DFT results

NdH2O2Cl(0 1 0) (#11), film 5.7 angstroms in thickness by PBEsol → ionization energy 4.54 eV
Y4Hf2As5P (Cm) by PET-OMat-S (machine-learned potential) → shear modulus (VRH average) 56.92 GPa, Young's modulus E in the Hill approximation 141.2 GPa, Γ-point frequency of the computational cell's topmost phonon branch 290.8 cm^-1, ΔE_mix vs. P-3m1 Y2HfP3 and P-3m1 Y2HfAs3 -0.149 meV atom⁻¹, polycrystalline Poisson's ratio ν (Hill average) 0.240, isotropic aggregate V_P 4.919 km/s
AlB2-type ThSi2(10-11), film 10.7 angstroms in thickness by GAM (remark: doubtful) → density of states within about 0.2 eV of the Fermi energy 0.687 states/eV per atom
In3AlN2As2(0 1 0) (#8), film 7.3 angstroms in thickness by r2SCAN+rVV10 → ionization energy 4.94 eV
intermetallic Ti2Pt2InBi (#43), substitutional Ir impurity at the Pt site, 1/8 substitution by r²SCAN (remark: doubtful: the moment doesn't fit the electron count, so bands are partly filled on this k-mesh) → total magnetic moment per cell 0.585 μ_B, maximum atom-resolved spin moment 0.081 μ_B
ZrIn2, (001) film, about 14 Å thick by HSE06 → density of states within about 0.2 eV of the Fermi energy 0.291 states/eV per atom
inverse perovskite Ba3GeO(0 0 1) (#62), film 14.9 angstroms in thickness by r2SCAN+D3(BJ) → electron affinity (EA) 1.41 eV
lead selenide PbSe2 (#205), substitutional Cl impurity at the Se site, 1/16 substitution by PBEsol → substitution energy -0.89 eV